Calculated properties

ωB97X-D3(BJ) predicts that gaseous Si(NHSiMe3) (name: (trimethylsilylamido)silicon) has a zero-point vibrational energy of 3.477 eV.

ωB97X-D3(BJ) predicts that gaseous IrH2F2⁻ (singlet, anion of: difluorodihydridoiridium) has a zero-point vibrational energy of 0.452 eV, a lowest harmonic vibrational frequency of 127 cm-1 and a highest harmonic vibrational frequency of 2449 cm-1.

ωB97X-D3(BJ) predicts that gaseous AlMe2(AsH3)⁻ (singlet, anion of: (arsine)dimethylaluminium) has a zero-point vibrational energy of 2.517 eV.

ωB97X-D3(BJ) predicts that gaseous SiH2I (name: iodosilyl radical) has a zero-point vibrational energy of 0.437 eV.